Calculated properties

Q: What does ωB97X-D3(BJ) give for gaseous NiMe2(cod)⁻ (doublet, anion of: (1,5-cyclooctadiene)dimethylnickel)?
A: The Hirshfeld charge on the Ni atom is 0.14 e, the Hirshfeld charge on each methyl ligand is -0.39 e, the Hirshfeld charge on the 1,5-cyclooctadiene ligand is -0.37 e, the Hirshfeld spin population on the Ni atom is 1.04, the Hirshfeld spin population on each methyl ligand is 0.01 and the Hirshfeld spin population on the 1,5-cyclooctadiene ligand is -0.07.